Calculated properties

With harmonic transition-state theory on r2SCAN+rVV10//rev-vdW-DF2, we obtain for the splitting of adsorbed N(CH<sub>3</sub>)<sub>2</sub> into adsorbed CH<sub>3</sub>NCH<sub>2</sub> and one hydrogen adatom on Si-terminated TaSi<sub>2</sub>(10-12) with silicon predeposited at an areal density of 11.8 atoms/nm² (1.53 nm² cell) (remark: the same calculation in rev-vdW-DF2 missed its lab check on clean surfaces' barriers) a log10 of the forward rate constant in s⁻¹ (200 °C) of -0.6, a log10 of the forward rate constant in s⁻¹ (300 °C) of 1.7, a log10 of the forward rate constant in s⁻¹ (400 °C) of 3.3 and a log10 of the backward rate constant in s⁻¹ (300 °C, per site at unit coverages) of -2.6.
Calculations on the etch step (*N)ZrF3 + HF(g) + H2O(g) → *NH + H2O(g) + ZrF4(g) (HF breaking the last Zr-N back bond, with H2O as the proton's relay; once the site has reacted with 2 HF; Zr in place of the reacting Si atom; the site also has a dative bond to *NH2) on β-Si<sub>3</sub>N<sub>4</sub>(0001) (NH<sub>2</sub>: 6.0 nm⁻², NH: 6.0 nm⁻²) (1.50 nm² cell) with transition-state theory on rev-vdW-DF2//r2SCAN+rVV10 (remark: r2SCAN+rVV10 missed its lab check on barriers; a higher saddle may lie on the way; the products lie above the transition state) yield a log10 of the rate constant of crossing the barrier in s⁻¹ (from the adsorbed state, 25 °C) of -4.9, a log10 of the rate constant of crossing the barrier in s⁻¹ (from the adsorbed state, 250 °C) of 2.5 and a log10 of the rate constant of crossing the barrier in s⁻¹ (from the adsorbed state, 600 °C) of 6.4.
With rev-vdW-DF2, we obtain for the transition state for diffusion of C into the Mo(111) surface (1.9 C atoms/nm², between its most stable site on the surface and that up to 2.15 Å deep) a height of C above the clean surface's top atoms of -1.88 Å, a distance from C to the nearest Mo of 2.00 Å and a Bader charge of C of -1.23 e.
Calculations on the second intermediate in the aqueous cleavage of the Si-Sb bond of SiH2(OH)-SbH2 (a cluster model of antimony-doped silicon) by acid hydrolysis with H3O⁺ (3 further explicit waters, etchant at 1 mol/L, associative path; at this point: adduct) with B3LYP-D4/C-PCM yield a Si-Sb distance (bond to the leaving group) of 2.680 Å.
Calculations on beryllium diffusing by the vacancy mechanism in CoSi<sub>2</sub> (Fm-3m) (on Si's site, paired with a vacancy of Si) with DFT-r2SCAN (remark: not checked against measurements) yield a solute-vacancy binding energy (positive if they attract) of 0.04 eV.
Calculations on Hf on Al's site next to Hf on Al's site in wurtzite AlN (P63mc) (charge +1, spin 1/2, about Cs symmetry, nucleus: Al with 4 N at 1.88 to 1.89 Å, 3.19 Å from the atom with the most spin, mean of 2 alike) with r2SCAN on HSE06 geometries yield a quadrupole coupling eQVzz/h of ²⁷Al of 2.47 MHz and a net spin on the atom (in its Voronoi cell) of 0.004 electrons.
Calculations on an O atom (bonded to 2 Ga and 2 Zn at 1.81 to 2.20 Å) in amorphous In-Ga-Zn-O (In:Ga:Zn = 2:1:3) (defect-free, quenched sample 4) with r2SCAN with semicore states (remark: such values missed their lab check; a learned potential made the glass) yield a quadrupole coupling C_Q of ¹⁷O of 3.74 MHz.
Calculations on a freestanding HfO<sub>2</sub> membrane with (111) faces and 5 cation layers, derived from the centrosymmetric Pbcn polymorph (indexed on a 4.9 × 5.7 × 5.2 Å cell, at +3% biaxial strain, bare) with PBEsol on r2SCAN+rVV10 geometries (remark: not checked against measurements; it may have no barrier to the lower form; only metastable) yield a surface energy (mean of both faces, relative to the equally strained crystal) of 1.3 J/m², an energy relative to the bulk monoclinic (P21/c) phase without strain of 625.0 meV per cation and a magnitude of the difference between its faces' vacuum levels of 0.00 eV.
With DFT (LDA), we obtain for a heterobilayer of SnSSe over PtSe<sub>2</sub>, stacked AbC AcB, with atomic planes S, Sn, Se from the bottom up in the upper layer (sites lettered from the bottom, anions in capitals, strained to a common lattice) (remark: not checked against measurements; rough, as the gap is nearly or fully closed; a negative gap means that bands overlap) a calculated band gap of 0.0 eV.
With r2SCAN ΔSCF on r2SCAN+rVV10 geometries, we obtain for a C atom (in C2H6AlO; bonded to 2 H, C and Al) of the adsorbed product of the step O-AlEt2* + H2O → O-AlEt(OH)* + C2H6 (earlier: AlEt3 monomer binds at O-H and loses Et as C2H6) on amorphous InGaZnO<sub>4</sub> with 6.9 OH groups/nm² (coverage 0.86 per nm²) (remark: its lab check passed, but had no case like this; one small patch, and a learned potential made the glass; the surface is metastable, as it has a lower form; the product may have lower forms) a core-level C 1s binding energy (from the vacuum level of the adsorbate-free surface, calibrated to one measured line) of 287.82 eV.
Calculations on the reaction Al(N(CH3)2)3* → Al(N(CH3)2)2* + N(CH3)2* on Al/Ni-terminated NiAl(110) precovered with 3.0 CH2CHCH2 per nm² (1.64 nm² cell) with RPBE//rev-vdW-DF2 (remark: the layer rearranges into a higher form than its reference, and a lower one may exist; the reactant is unbound in this method, so this means little) yield an activation barrier from the adsorbed reactant of 0.95 eV.
Calculations on P on In's site in zinc-blende InP (F-43m) (charge 0, C3v symmetry, atom: the defect's P, with 3 P as neighbours) with DFT-r2SCAN yield an on-site force constant (stiffest axis, with all other atoms held) of 11.2 eV/Å², an on-site force constant (middle axis, with all other atoms held) of 11.2 eV/Å² and an on-site force constant (softest axis, with all other atoms held) of 5.76 eV/Å².
With rev-vdW-DF2, we obtain for the band of the symmetric Hf-N stretch of N bonded to two C and Hf (mixed with the rock of CH3 bonded to N; symmetric N-C stretch of CH3 bonded to N; one mode per cell) at the reacting site after the step Zn-O-H* + Hf(NMe2)4 → Zn-O-Hf(NMe2)3* + HNMe2 (earlier: ZnMe2 binds at O-H and loses Me as CH4, then H2O replaces the grafted group's Me with OH, releasing CH4) on α-cristobalite SiO2(101) with 4.9 single silanols per nm² (1.6 nm² cell) (remark: not checked against measurements; the product may have lower forms) an infrared intensity (per cell, field normal to the surface) of 11 km/mol.
Calculations on the recoil ejection of Ti from the surface of initially bare TiN(100), then modified (N replaced by O: 11.2 per nm²) (kick along the outward normal to the Ti atom, which has 5 Ti-O bonds to the surface and lies 0.88 Å below the highest atom, 0.71 nm² cell at 0 K, one trajectory after a recoil of 5.955 eV) with r2SCAN molecular dynamics yield a rise of the Ti (at 10.56 fs) of 0.50 Å, a rise of the Ti (at 22.78 fs) of 1.04 Å, a rise of the Ti (at 36.54 fs) of 1.57 Å, a rise of the Ti (at 49.93 fs) of 2.01 Å, a rise of the Ti (at 69.58 fs) of 2.55 Å and a rise of the Ti (at 92.04 fs) of 3.05 Å.
With r2SCAN+rVV10, we obtain for polar o-HfO<sub>2</sub> co-doped on the cation sublattice with Al (6.25%) and W (3.12%) (stress-free, one quasi-random Hf29Al2WO64 cell) a volume per cation site of 32.78 Å³ and a mean polar displacement of the anions from their fluorite sites of 0.254 Å.
Calculations on the elementary step CHC(C)OH* + * → CHC(C)O* + H* on Ir(100) with rev-vdW-DF2 yield a O-H distance in the transition state (breaking bond) of 1.44 Å, a magnitude of the transition state's imaginary frequency (rigid slab) of 1357 cm-1, a net Bader charge on the adsorbate in the transition state of -0.48 e and a zero-point correction to the forward barrier of -0.20 eV.
Calculations on the reactant complex of the gas-phase protolysis Hf(N(CH3)2)4 + CH3CH(CH3)OH → Hf(CH3CH(CH3)O)(N(CH3)2)3 + HN(CH3)2 (singlet) with ωB97X-D3(BJ) yield an entropy at 298 K and 1 bar relative to the separated reactants of -192.6 J/(mol K) and a total Hirshfeld charge on the first reactant's atoms of -0.18 e.
Calculations on the Si vacancy near the interface of a SiO<sub>2</sub> layer on 4H-SiC(1-100) (3.8 Å into the 4H-SiC from interface 2, at a site bonded to 4 C) with HISS (remark: one site in one model; one charge is only metastable; the same calculation in HSE06 missed its lab check) yield a transition level above valence band of 4H-SiC (-3/-4) of 3.82 eV.
Calculations on the reaction Al (adatom) + In (top layer) → Al (top layer) + In (adatom) (incorporation of an adatom) on clean InAs(110) (1.57 nm² cell) with r2SCAN+rVV10 yield a Bader charge of the Al atom (as an adatom) of 1.02 e and a Bader charge of the Al atom (in the top layer) of 1.94 e.
Calculations on a C atom (bonded to O and 2 C; one of 2 alike) of intact adsorbed acetylacetone (enol) on fluorinated anatase TiO<sub>2</sub>(101) slab with F densities of 5.2 nm⁻² (terminal) and 5.2 nm⁻² (bridging) (coverage 0.86 per nm²) with PBEsol ΔSCF on r2SCAN+rVV10 geometries (remark: not checked against measurements; a bond of the surface opens) yield a core-level C 1s binding-energy shift (relative to C bonded to O and 2 C in gaseous Hacac, C-O 1.25 Å, C-C 1.43 to 1.50 Å) of 1.05 eV.
With DFT-HSE06, we obtain for a substitutional platinum impurity at the gallium site (PtGa) in wurtzite GaN (charge +1, spin 1, about Cs symmetry, nucleus: N with 3 Ga at 1.95 to 1.96 Å and 1 Pt at 2.11 Å, 2.11 Å from the atom with the most spin) (remark: the ground state is unsure) an isotropic ¹⁴N hyperfine coupling a of 18.5 MHz, an axial ¹⁴N hyperfine coupling b (A∥ = a + 2b) of 6.76 MHz, a quadrupole coupling eQVzz/h of ¹⁴N of 1.59 MHz, a field-gradient asymmetry η of 0.14, a net spin on the atom (in its Voronoi cell) of 0.335 electrons and a net s spin on the atom (in its PAW sphere) of 0.016 electrons.
With ωB97M-V/SMD//B3LYP-D4, we obtain for the reaction in water of the HF<sub>2</sub>⁻ anion with the silicon nitride model compound Si(NH<sub>2</sub>)<sub>2</sub>(OH)-NHSiH<sub>3</sub> to break the Si–N bond (2 further explicit waters, etchant at 1 mol/L, an alternative to the lowest path found, associative path) (remark: this method missed its lab check; ωB97M-V's Si-N barriers are far below those from measured etch rates) a Gibbs energy barrier at 25 °C (largest rise from the reactants or any minimum reached first) of 87.5 kJ/mol.
Calculations on interstitial fluorine (F<sub>i</sub>) diffusion in Pd (Fm-3m) (under 1 bar of F2, as if the solution stayed dilute and no compound formed) with r2SCAN+rVV10 + harmonic transition-state theory on rescaled r2SCAN geometries and vibrations (remark: not checked against measurements; run without spin, though r2SCAN would give the crystal moments) yield a log10 of the permeability in atoms/(m s) (100 °C) of 1.6, a log10 of the permeability in atoms/(m s) (400 °C) of 9.3 and a log10 of the permeability in atoms/(m s) (800 °C) of 12.9.
Calculations on the homogeneous gas reaction in which SnCl<sub>4</sub> and SiH(CH<sub>3</sub>)<sub>3</sub> swap ligands to yield SnHCl<sub>3</sub> and SiCl(CH<sub>3</sub>)<sub>3</sub> with PBE0-D3(BJ)//ωB97X-D3(BJ) (remark: not checked against measurements) yield a reaction enthalpy at 298 K of -46.3 kJ/mol.